| compound | space group | theory | E_RPA(compound) − E_RPA(competing phases) [meV/atom] |
|---|---|---|---|
| Mg2SeS | P-4m2 | the RPA on the rivals' mixture (on r²SCAN's orbitals) | 33 |
| trigonal ordered Mg0.5Zn0.5O | #156 | the RPA on the rivals' mixture (on r²SCAN's orbitals) | 58 |